[PBE+D3(BJ)] rock-salt lithium chloride, (110) surface, 14.3 Å film: ionization potential = 6.69 eV
[PBE0+D3(BJ)-ATM] In5P4As in R3m, (11-20) surface, 8.5 Å film: ionization potential = 5.91 eV
[vdW-DF] CdZn2S2Se in P3m1, (11-20) surface, 3.9 Å film: ionization potential = 6.17 eV
[revTPSS] GeC (germanium carbide), two-dimensional (2D) nanosheet: ionization potential = 4.88 eV